Simulation summary

Q: What does r2SCAN+rVV10//rev-vdW-DF2 give for the reaction MoCp2Cl2* + B* → MoCp2Cl* + BCl* on Mo(110) (remark: the same calculation in rev-vdW-DF2 missed its lab check; the barrier may be far too high, as the path may not begin at the reactant's lowest pose)?
A: The activation energy relative to the separately adsorbed reactants is 1.76 eV.

Q: What does rev-vdW-DF2 give for the reaction Ti(Cp)* + H* → Ti* + CpH* on Si-terminated TiSi(210) (axes b < c < a) (remark: this method missed its lab check; a lower minimum lies just before the saddle; only an estimate, as no saddle converged)?
A: The activation energy relative to the separately adsorbed reactants is 2.81 eV.